First-principles data

1. fluorinated monoclinic HfO2(-111), with 18.3 F per nm², surface Hf atom (bonded to 4 F and 4 O; 2.2 Å below the adsorbate-free surface's top heavy atom) beside intact adsorbed MoF6, coverage 0.76 per nm²: r2SCAN on r2SCAN+rVV10 geometries (remark: the surface is metastable, as it has a lower form; a bond of the surface opens) atoms-in-molecules (AIM) charge on Hf in the ground state 2.73 e, final-state Bader charge of Hf, including the core-hole charge 2.93 e